* ordered Zr0.2Ti0.8N [C2/m], titanium-site molybdenum (Mo_{Ti}) (site 2 of 2), 1/12 substitution: PET-OMat-S (machine-learned potential) ΔE_sub 2.80 eV
* Sn2WMoS8 [Pmm2], Al substituting for Sn (site 1 of 2), 1 in 4: rVV10 ΔE_sub -1.19 eV
* ordered WSe1.5Te0.5 [P3m1], tungsten-site chromium (Cr_{W}) (next to 6 Se), 1/8 substitution: SevenNet-l3i5 (machine-learned potential) (remark: doubtful: it includes the strain energy of another functional's geometry) ΔE_sub 0.50 eV
* La2Mg17 [R-3m], lanthanum-site lutetium (Lu_{La}), 1/4 substitution: PBEsol ΔE_sub 1.06 eV
* InN [F-43m], nitrogen-site carbon (C_{N}), 1/16 substitution: vdW-DF-C09 (remark: doubtful: it includes the strain energy of another functional's geometry) ΔE_sub 3.42 eV
* SnGe2SeTe2 [P3m1], selenium-site bromine (Br_{Se}), 1/4 substitution: optB88-vdW (remark: doubtful: it includes the strain energy of another functional's geometry) ΔE_sub 0.20 eV
* Sn2S3Se [P3m1], Ge substituting for Sn (next to 3 S and 3 Se), 1 in 8: MACE-MPA-0+D3(BJ) (machine-learned potential) ΔE_sub 0.78 eV
* ordered Ge0.375Si0.625 [P3m1], silicon-site antimony (Sb_{Si}) (site 1 of 5), -3% biaxial strain in the (0001) plane, 1/20 doping: PBE ΔE_sub 1.24 eV
* corundum-type In2O3 [R-3c], Ge substituting for In, 1 in 12: PBE ΔE_sub 0.77 eV
* Pb5SnS3Se3 [P1], sulfur-site phosphorus (P_{S}) (next to 5 Pb and 1 Sn), 1/6 substitution: PBEsol (remark: doubtful) ΔE_sub 1.42 eV
* Ti3HfCN3 [P4/mmm], S substituting for N (next to 6 Ti), 1 in 12: LDA (remark: doubtful: it includes the strain energy of another functional's geometry) ΔE_sub 1.91 eV
* HgZn3S4 [P-4m2], Sb substituting for Hg, under +1.2% of biaxial strain in the (001) plane (on the ordered crystal's own axes), 1 in 4: r2SCAN ΔE_sub 2.22 eV
* BeCo [Pm-3m], Fe substituting for Be, 1 in 16: PBE (remark: doubtful) ΔE_sub 0.75 eV
* RbKH2 [R-3m], Ba substituting for K, 1 in 7: PET-OMat-S (machine-learned potential) ΔE_sub 0.07 eV
* AgIn3 [P63/mmc], Co substituting for Ag, 1 in 6: PW91 (remark: doubtful: it includes the strain energy of another functional's geometry) ΔE_sub 1.14 eV
* MgAl3B8 [P6/mmm], magnesium-site lead (Pb_{Mg}), 1/4 substitution: optB86b-vdW (remark: doubtful: it includes the strain energy of another functional's geometry) ΔE_sub 4.13 eV
* cubic ZrN, nitrogen-site arsenic (As_{N}), 1/16 substitution: PBE (remark: doubtful: it includes the strain energy of another functional's geometry) ΔE_sub 4.57 eV
* Pt3CuAl4 [R3], Si substituting for Al (next to 1 Cu and 6 Pt), 1 in 16: PBE (remark: doubtful: it includes the strain energy of another functional's geometry) ΔE_sub 1.26 eV
* Si4C3Ge [Amm2], Sb substituting for Ge, 1 in 4: LDA (remark: doubtful: it includes the strain energy of another functional's geometry) ΔE_sub 2.07 eV
* Sc2Ge2S5 [P-3m1], scandium-site zirconium (Zr_{Sc}), 1/8 substitution: SevenNet-0 (machine-learned potential) (remark: doubtful: it includes the strain energy of another functional's geometry) ΔE_sub 0.62 eV
* In4AlGaP4As2 [P2], arsenic-site silicon (Si_{As}), 1/4 substitution: revPBE (remark: doubtful: it includes the strain energy of another functional's geometry) ΔE_sub 1.45 eV
* InGa2AsSb2 [I-4m2], indium-site tin (Sn_{In}), 1/5 substitution: PBEsol (remark: doubtful) ΔE_sub 0.24 eV
* BeI2 [C2/c], Cu substituting for Be, 1 in 10: PBE+D3(BJ) ΔE_sub 1.81 eV
* ordered MoS0.75Te1.25 [P3m1], tellurium-site selenium (Se_{Te}) (site 1 of 5), 1/15 substitution: LDA (remark: doubtful: it includes the strain energy of another functional's geometry) ΔE_sub -0.77 eV
* calcite-type InBO3 [R-3c], boron-site mercury (Hg_{B}), 1/8 substitution: PET-OMat-S (machine-learned potential) ΔE_sub 9.15 eV
* TiNb2MoN4 [P-6m2], molybdenum-site antimony (Sb_{Mo}), 1/4 substitution: r2SCAN ΔE_sub 5.36 eV
* ordered Hf0.5Ti0.5O2 [P21212], hafnium-site tantalum (Ta_{Hf}), 1/4 substitution: LDA (remark: doubtful: it includes the strain energy of another functional's geometry) ΔE_sub 2.26 eV
* Mg3Zn5O8 [Pm], La substituting for Mg (site 2 of 3), 1 in 6: PBEsol ΔE_sub -0.06 eV
* Pb3S2Se [I4/mmm], sulfur-site arsenic (As_{S}), 1/10 substitution: r2SCAN ΔE_sub 1.84 eV
* Mg3Au [P63/mmc], gold-site mercury (Hg_{Au}), 1/8 substitution: rSCAN (remark: doubtful: it includes the strain energy of another functional's geometry) ΔE_sub 0.92 eV
* Cd6S3SeTe2 [P3m1], tellurium-site iodine (I_{Te}) (site 1 of 2), 1/6 substitution: PBE ΔE_sub 0.28 eV
* InGaSSe [P3m1], sulfur-site bromine (Br_{S}) (next to 3 In), 1/8 substitution: revPBE+D3(BJ) (remark: doubtful: it includes the strain energy of another functional's geometry) ΔE_sub 0.93 eV